We ran HSE06 on a vanadium dopant on a Ga site in zinc-blende gallium(III) arsenide [F-43m] (charge -1, spin 3/2, about C3v symmetry, nucleus: As with 3 Ga at 2.42 to 2.44 Å and 1 V at 2.51 Å, 2.51 Å from the atom with the most spin, mean of 3 alike) (remark: the isotropic part lacks core polarization; in a test radical the isotropic part was over 25% off the all-electron value) and found that its A_iso(⁷⁵As) is -45.4 MHz and its ⁷⁵As anisotropic hyperfine constant b (A∥ = a + 2b) is -2.74 MHz.